Computed values

bare W(110) slab, tetrakis(dimethylamido)hafnium adsorbed on a full inhibitor layer of FC6H4NH2 (bound by FC6H4NH2 → C6H5NF* + ½ H2; 2.7 per nm²), less one molecule per cell,, 1.48 nm² cell
functional: r2SCAN+rVV10
d(Hf_mol···N_inh), shortest: 2.60 angstrom
Hf height of the precursor above the pristine layer's top heavy atom: 1.5 angstrom
Bader net charge of the adsorbate: 0.07 e